{"compound": "(Se₂S₆)(I₂)", "space_group": "C2/c, monoclinic", "method": "r²SCAN+rVV10", "average volume per atom [Å^3/atom]": 31.4}
{"compound": "CoF₄", "space_group": "Fdd2, orthorhombic", "method": "r²SCAN+U", "ρ [g/cm³]": 3.84, "energy above the convex hull of competing phases [meV/atom]": 57}
{"compound": "tetragonal Rb₂TeI₆", "method": "GGA-PBE", "enthalpy of formation [eV per atom]": -0.78}
{"compound": "WNBr₃", "space_group": "P2₁/m, monoclinic", "method": "r²SCAN+rVV10", "enthalpy of formation [eV per atom]": -0.55}
{"compound": "KSrBiF₆", "space_group": "P6̄, hexagonal", "method": "HSE", "calculated bandgap [eV]": 6.36}
{"compound": "Ca3Zn2Si4", "space_group": "P-62m", "method": "r²SCAN", "modulus of elasticity in shear [GPa]": 50, "Young modulus [GPa]": 119}
{"compound": "beta-Co(OH)₂", "method": "r²SCAN", "highest magnetic moment on any atom [μB]": 2.60, "magnetization [T]": 0.00}
{"compound": "CsRbHgCl4", "space_group": "Ama2", "method": "r²SCAN+rVV10", "enthalpy of formation [eV per atom]": -1.69}